Simulation summary

rev-vdW-DF2//r2SCAN+rVV10 run on bare ruthenium(0001), reaction AlH3(NMe3) → AlH2(NMe3)* + H* (AlH3(NMe3) = trihydrido(trimethylamine)aluminium), 1.01 nm² surface unit cell (remark: r2SCAN+rVV10 missed its lab check on barriers) finished: activation energy E_a referenced to the adsorbed state = 0.10 eV, ΔE_TS (vs. separated reactants) = -3.99 eV